Computed values

r2SCAN+rVV10 predicts that the ligand transfer F* + SiH2Cl2 → Cl* + SiH2FCl, which hands Cl to a top Ga atom (originally bonded to 3 F and 2 O) on fluorinated β-Ga2O3(010) with 11.6 F/nm² (cell area 1.37 nm²) (remark: the ligand ends on another atom; the surface is metastable, as it has a lower form) has a Cl···Ga distance in the product between the atoms meant to bond of 3.57 Å.